Task: estimate the PET-MAD-S 1.6 (machine-learned potential) result for the β1-PdZn (101) surface (t_film = 4.4 Å).
Answer: γ_surf 1.27 J/m2

Experimentally, Au (Fm-3m) has a mean surface energy of 1.41 J/m² (near melting point).
Task: estimate the EAM (force field) result for the (0001) surface of hcp Au (P63/mmc) (12.0 Å film).
Answer: γ_surf 1.19 J/m2